Computed values

DFT-HSE06 predicts that a Ge atom (bonded to 1 Si at 2.40 Å and 2 Ge at 2.44 to 2.59 Å; 2.1 Å from the defect's centre; 2.1 Å into the Si0.5Ge0.5 from the interface) at a Si vacancy (charge 0; 0.7 Å into the Si0.5Ge0.5 from the interface) in a stack of pseudomorphic Si0.5Ge0.5 layer on the Si(001) substrate (remark: one small model of the interface) has a ground-state IAO charge of Ge of -0.04 e.
harmonic transition-state theory on optB88-vdW//rev-vdW-DF2 predicts that the reaction SiH3N(CH3)2* → N(CH3)2* + SiH3* on Si-terminated MnP-type RhSi(011) (axes b < a < c) precovered with 7.6 Cl per nm² (in-plane cell area 1.58 nm²) (remark: the same calculation in rev-vdW-DF2 missed its lab check on clean surfaces' barriers; any barrier to entering the layer is left out; may be too fast, as any rise to the separated fragments isn't counted) has a log10 of the probability of reaction per impinging gas molecule at 300 °C, provided the layer does not block it of -3.7.
RPBE on r2SCAN geometries predicts that yttrium diffusion by exchange with a vacancy in zirconium nitride ZrN (space group Fm-3m, #225) (substitutional on the Zr site, paired with V_Zr) (remark: not checked against measurements; activation energies built on it missed their lab check) has a migration barrier in all three dimensions of 4.09 eV and an E_saddle,max (solute hops) − E_min (solute–vacancy pair) of 3.80 eV.
r2SCAN+rVV10 gives the band of the O-H stretch of hydrogen-bonded OH bonded to two Al and Ru (the higher in wavenumber of 2 such; one mode per cell) at the reacting site after the step O-H* + RuCp2 → O-Ru(C5H5)* + CpH on hydroxylated α-Al2O3(0001), with 15.3 bridging OH per nm² (1.4 nm² cell) (remark: not checked against measurements; the product may have lower forms) an out-of-plane IR intensity per cell of 6.6 km/mol.
DD-PBE0 on HSE06 geometries gives a sodium atom occupying a magnesium lattice site next to a sodium atom occupying a magnesium lattice site in rock-salt MgO (charge 0, spin 1, about D2h symmetry, nucleus: O with 6 Mg at 2.11 to 2.20 Å, 2.65 Å from the atom with the most spin, mean of 2 alike) (remark: HSE06, which gave the structure, may spread the hole too far) an isotropic part of the ¹⁷O hyperfine tensor of -13.0 MHz, an anisotropic ¹⁷O hyperfine coupling constant b (A∥ = a + 2b) of -16.0 MHz, a ¹⁷O quadrupole coupling constant of -3.81 MHz and a spin density integrated over the atom's Voronoi cell of 0.191 electrons.
DFT-PBEsol gives the step along [1-10] on the (110) surface of Rh (space group Fm-3m) (unreconstructed, one layer high, from the vicinal (3 3 -1) surface with terraces 5.7 Å wide, for the Rh atom with 9 neighbours within 3.20 Å) a z − z_bulk (z along the outward normal of the vicinal surface) of -0.06 Å, a mean bond strain with respect to the bulk crystal of -1.3 % and an εd − EF (occupied states only) of -2.69 eV.
LAK with a full core hole on r2SCAN geometries predicts that an O atom (neighbours Ga at 1.81 Å (which has 4 O), Ga at 1.91 Å (5 O), Zn at 1.99 Å (4 O)) in amorphous ternary oxide containing gallium and zinc in a mole ratio of 2 to 1 (sample 4, generated by quenching, no defect introduced, smeared by 1 eV, energy axis anchored to the peak position measured for ZnO) (remark: such values missed their lab check; a learned potential made the glass) has an onset energy of the oxygen K-edge NEXAFS spectrum at the 0.25 Mb level of 532.42 eV, an absorption-weighted mean photon energy ⟨E⟩ at the O K edge from 528 to 548 eV of 538.88 eV, a 1st peak energy in O K-XANES (of 4 peaks) of 534.3 eV, a photon energy of O K-edge absorption peak 2 of 4 of 535.7 eV, a position of the 3rd of 4 oxygen K-edge X-ray absorption peaks of 538.0 eV and a position of the 4th of 4 absorption peaks at the O K edge of 543.5 eV.
ωB97M-V/SMD//B3LYP-D4 predicts that the wet-etch step in which HF and H3O⁺ in water jointly break the In-O bond of the In2O3 cluster model InCl2(H2O)-OIn(OH)2(H2O) (3 more waters included explicitly, 1 mol dm⁻³ etchant with its components already associated, metal first takes up the new ligand) (remark: this method missed its lab check; a structure keeps a stray imaginary mode; includes the metal's uptake of water; the metal may hold too few waters; forms with a further bridge, which can be much lower, were left out) has a ΔG of the reactant complex vs. separated reactants (25 °C) of -124.3 kJ/mol.